DFT results

* Ta2O5 (space group Cmmm), (010) surface, 19.4 Å film: PBE0@PBE electron affinity χ 3.70 eV [measured: Ta2O5 (phase not stated): electron affinity = 3.3 eV]
* ZrSSe (space group No. 156), 2D sheet, number of layers: 2: PBE+D3(BJ) energy of cleavage 0.45 J m-2
* tetragonal WSi2 (space group I4/mmm), (001) surface, 15.7 Å film: CHGNet 0.3.0 (machine-learned potential) γ_surf 0.61 J m-2
* As2Sb2SeTe2S3, sheet: HSE06@PBE (remark: doubtful) ionisation energy 5.42 eV
* PbSe (lead monoselenide) (space group No. 63), 2D sheet, number of layers: 2: rev-vdW-DF2 (remark: doubtful) hole effective mass (harmonic mean over directions) 0.138 mₑ
* zincblende Si0.5Ge0.5 (110) (space group No. 216), 7.9 Å thick hydrogen-passivated film: PBEsol electron affinity χ 3.41 eV
* Bi3Te2S (space group P-3m1), I substituting for S, 1 in 6: PBE+D3 (remark: doubtful: it includes the strain energy of another functional's geometry) ΔE_sub -0.09 eV
* InGa4YN6 (space group No. 156), O_N (site 3 of 6), substituted fraction x = 1/18: PBE (remark: doubtful: it includes the strain energy of another functional's geometry) ΔE_sub -1.72 eV
* Fe2CoNi (space group Pmmm): PBE K0 185 GPa
* TiNiGe2 (100) (space group No. 31), 7.7 Å slab: r²SCAN mean density of states in a window of roughly ±0.2 eV centred on EF 0.562 states/eV per atom
* Nb3Se2S4 (space group No. 1): PBE+D3(BJ) average volume per atom 19.4 Å³/atom
* GaSe (gallium monoselenide), Hg_Ga in a sheet, -1% in-plane biaxial strain, 12.5% Hg doping: HSEsol (remark: doubtful: differences from other cells or methods may come from unequal k-meshes, smearings or other settings) calculated largest spacing between adjacent energy levels near the Fermi level 2.521 eV, net spin magnetization integrated over the cell 0.111 μ_B, highest spin moment of any atom 0.010 μ_B
* Na2Sb2TeSe3 (space group No. 6): PW91 calculated Eg 0.69 eV
* ordered MoSe1.5Te0.5 (space group No. 8), 2D sheet, number of layers: 2: HSE06@PBE (remark: doubtful) ionisation energy 4.69 eV
* Zn2SiGeP4 (space group I-4): HSE06@PBE calculated Eg 1.86 eV
* PbSb2O6-type CaSb2O6 (space group P-31m), (11-20) surface, 5.3 Å film: PBEsol average nearest-neighbor distance 1.963 Å, distance between the top and bottom atomic planes of the slab 4.568 Å, smallest interatomic separation 1.858 Å
* RuCuAl2 (110) (space group No. 123), 6.4 Å slab: r²SCAN electron work function 4.78 eV
* Ge3Si7 (space group Cm), Al substituting for Si (site 6 of 7), 1 in 21: PW91 calculated largest spacing between adjacent energy levels near the Fermi level 0.477 eV, calculated energy separation between the highest filled and lowest empty states 0.000 eV [measured: Si0.7Ge0.3 (alloy, amorphous): optical gap = 1.55 eV (film, hydrogenated (a-Si1-xGex:H), glow discharge)]
* ordered Zr0.5Ti0.5O2 (space group No. 119), Ta_Ti, 1-in-5 doping, with -1% equibiaxial strain parallel to (001): r²SCAN (remark: doubtful: it includes the strain energy of another functional's geometry) ΔE_sub 0.93 eV
* Mg2CdZnO4 (010) (space group No. 8), 8.4 Å slab: HSE06 ionisation energy 6.68 eV
* KAlF4 (potassium aluminium tetrafluoride) (space group No. 119), (100) facet, 18.3 Å slab: PBE electron affinity χ 2.78 eV
* GeSiO4 (space group P-421m), (100) surface, 4.4 Å film: PBE electron affinity χ 4.07 eV
* LaYRe4Si2C2 (space group Amm2): revTPSS mean density of states in a window of roughly ±0.4 eV centred on EF 0.518 states/eV per atom
* TaSiC2 (space group No. 186), Al_Si, substituted fraction x = 1/8: r²SCAN mean density of states in a window of roughly ±0.4 eV centred on EF 0.286 states/eV per atom